DFT results

| Formula | Case | Method | Remark | Result |
|---|---|---|---|---|
| Ru(Me-amd)2(CO)2 adsorbed on Ru(0001) precovered with 1.9 Me-amd per nm² | 1.59 nm² cell, Me-amd: N,N'-dimethylacetamidinate | optB88-vdW//rev-vdW-DF2 | the same calculation in rev-vdW-DF2 missed its lab check on clean surfaces | ΔE_ads (negative for stable adsorption) -3.60 eV; adsorption energy difference from the bare surface (positive if weaker) 1.01 eV |
| SiO2 α-quartz (0001) with 9.7 Q2 (geminal) silanols per nm² | one impact of a neutral 50 eV Ar atom, incident along the normal, aimed at a point 0.1 Å from the highest Si atom, on a line that passes 1.36 Å from O at the top and 1.42 Å from O 0.2 Å below the top, slab at 0 K, depths below the host's highest atom, negative above it | r²SCAN molecular dynamics | one trajectory, not a mean | depth of the incident particle at 0.8 fs -3.02 Å; depth of the incident particle at 5 fs -2.37 Å; depth of the incident particle at 9.2 fs -1.73 Å; depth of the incident particle at 13.5 fs -1.10 Å; depth of the incident particle at 19 fs -0.42 Å; depth of the incident particle at 21.1 fs -0.25 Å |
| CH3N(CH3)CHC(CH3)O* → N(CH3)2* + CH3C(CH)O* on the Al/Cu-terminated η2-CuAl(001) surface, indexed with b < c < a | - | rev-vdW-DF2 | - | breaking C-N bond distance at the TS 2.00 Å; imaginary frequency of the transition state (magnitude, rigid slab) 377 cm⁻¹; net Bader charge of the adsorbate at the transition state -1.62 e; ZPE(TS) − ZPE(reactant state) -0.11 eV |
| pristine (0001) facet of β-phase Si3N4 | C atom (in CH3; bonded to 3 H, and to Si of the surface) of the adsorbed product of the step AlMe2(OiPr) → AlMe(OiPr)* + Me*, θ = 0.67 nm⁻² | HSE06 ΔSCF on r²SCAN+rVV10 geometries | its lab check passed, but had no case like this; the surface is metastable, as it has a lower form; the product may have lower forms | C 1s core ionization energy (relative to the vacuum level of the surface with no adsorbate, calibrated using one experimental peak) 288.98 eV |
| the second transition state in the aqueous cleavage of the Si-N bond of Si(OH)3-NHSiH3 (a cluster model of silicon nitride) by acid hydrolysis with H3O⁺ | no further explicit waters, etchant at 1 mol/L, associative path; at this point: Si-N breaks | ωB97M-V/SMD//B3LYP-D4 | - | bond order (Wiberg) of the Si–N linkage to the departing fragment 0.05; IAO-derived charge of the silicon center 1.99 e; q_IAO(leaving N) -1.02 e |
| hydrogen interstitial defect in amorphous In-W-Zn oxide of metal composition In:W:Zn = 3:1:2 | q = -1, H attached to an O that binds Zn at 2.07 Å, Zn at 2.13 Å and In at 2.14 Å, with the second-nearest O 1.81 Å from H | r2SCAN meta-GGA | a learned potential made the glass; this method's wavenumbers just missed their lab check | harmonic wavenumber of the O–H stretching mode 3538 cm⁻¹; interatomic distance of the O–H bond 0.975 Å; Bader charge of H 0.62 e |
| amorphous InGaZnO4 with a surface OH density of 6.9 nm⁻² | band of the rock of CH3 bonded to C (mixed with the C-C stretch of CH3 bonded to C; the lower in wavenumber of 2 such; one mode per cell) at the reacting site before the step O-H* + O-SiH2(NEt2)* → (O)2SiH2* + HNEt2 (earlier: SiH2(NEt2)2 binds at O-H and loses NEt2 as HNEt2), 1.2 nm² supercell | r²SCAN+rVV10 | such values missed their lab check in r2SCAN+rVV10; one small patch, and a learned potential made the glass | ω_harm 1095 cm⁻¹; harmonic frequency ω of the deuterated analog (D for H) 917 cm⁻¹ |
| the reaction SiCl3* → SiCl2* + Cl* on Si-terminated NiSi2(111) precovered with 7.8 O per nm² | 1.15 nm² cell | optB88-vdW//rev-vdW-DF2 | the same calculation in rev-vdW-DF2 missed its lab check on clean surfaces' barriers; the surface itself rearranges; the layer rearranges into a lower form than its reference; the layer has a lower arrangement that the search missed; counts from the reactant's rearranged layer; the search may have missed a lower arrangement of the layer; may include a further rebuilding of the surface | activation energy from the adsorbed reactant 0.28 eV |